Computed values

We ran RPA@r2SCAN on HfTiZr2Se2O10 in No. 8 and found that its ΔE_mix vs. Pm HfZrSeO5 and Pm TiZrSeO5 is 1.582 meV per atom.